Simulation summary

α-cristobalite SiO2(101) with a single-silanol density of 4.9 nm⁻², reaction O-H* + SnCl4 → O-SnCl3* + HCl (first ligand exchange), 1.63 nm² cell
functional: transition-state theory on HSE06-D3(BJ)//r2SCAN+rVV10 with a CCSD(T) cluster correction
remark: r2SCAN+rVV10 missed its lab check on barriers
log10 of the rate constant (s⁻¹) for reaction from the adsorbed state at 300 °C: 4.4
log10 of the rate constant (s⁻¹) for reaction from the adsorbed state at 400 °C: 5.5